Calculated properties

[TPSS] Ni2MnGa (Fm-3m, no. 225): mean density of states in a window of roughly ±0.2 eV centred on E_F = 0.676 states/eV per atom, ⟨v_F⟩ = 4.246 10⁵ m/s, spin polarisation in the vicinity of the Fermi level = -34.63 %, maximum spin magnetic moment on a single atom = 3.404 μ_B [lab value: ordered moment = 3.86 μB (L2_1, for Mn)]
[WC] BaCuSeF (P4/nmm, no. 129), in the SrCuSeF lattice: electron band mass = 0.44 mₑ
[HSE03] AgGaOS (P2_1/c, no. 14): theoretical E_g = 1.58 eV
[SG4] Mo10Si6C (P-31m, no. 162): mean density of states in a window of roughly ±0.4 eV centred on E_F = 0.791 states/eV per atom
[WC] Hf2Ag5 (I4/mmm, no. 139) (remark: doubtful: it includes the strain energy of another functional's geometry): E_f = -0.05 eV atom⁻¹
[GGA-PBEsol] Sc3Pb7 (Cmmm, no. 65): E_f = -0.25 eV atom⁻¹
[DFT-LDA] PtCuSn6 (R-3, no. 148), in the PtAgSn6 lattice: mean density of states in a window of roughly ±0.2 eV centred on E_F = 0.472 states/eV per atom
[r2SCAN+D3(BJ)] TaTiVHfS8 (P2/m): mean density of states in a window of roughly ±0.4 eV centred on E_F = 0.254 states/eV per atom, spin polarisation in the vicinity of the Fermi level = 59.97 %, maximum spin magnetic moment on a single atom = 1.665 μ_B
[SevenNet-l3i5+D3(BJ) (machine-learned potential)] Zn3Be2S4Se (I-4m2, no. 119): E_f = -0.90 eV atom⁻¹
[r²SCAN] W2Co3Al3 (P4mm, no. 99): theoretical E_g = 0.00 eV
[TM] Cd6S2SeTe3 (C2/m, no. 12) (remark: doubtful: it includes the strain energy of another functional's geometry): E_f = -0.39 eV atom⁻¹
[GGA-PBEsol] Sc2IrCrO8 (Cmmm, no. 65): net magnetization = 0.23 Bohr magnetons per atom